First-principles data

θ-CuAl2(001)/WC-type TaN(0001) coincidence interface with Al and N terminations respectively, Cu on an Al site, antisite on the most open Al site, interfacial coverage 1 atom / 1.08 nm², surface cells matched 3:15, rotation 15°, TaN strained 0.1% and -3.7% | r2SCAN (remark: not checked against measurements; an idealized interface, with no sites tried inside the TaN) | energy change on moving the solute from a substitutional site in bulk CuAl2 to the segregation site -0.45 eV
Mo substituting for Cu at the (211) twin boundary in θ-CuAl2, substituting for Cu 2.8 Å from the boundary plane, one solute atom per 0.74 nm² | r2SCAN (remark: not checked against measurements) | energy change on moving the solute from a substitutional site in bulk CuAl2 to the segregation site -0.35 eV
Mn substituting for Cu at the coincidence interface of Al-terminated θ-CuAl2(001) with TiN(001), substituting for Cu 2.2 Å from the interface plane, one solute atom per 0.72 nm², matched at 1:4 surface cells, rotated by 0°, TiN strained by 0.3% and 0.3% | r2SCAN (remark: not checked against measurements; an idealized interface, with no sites tried inside the TiN) | energy change on moving the solute from a substitutional site in bulk CuAl2 to the segregation site -0.40 eV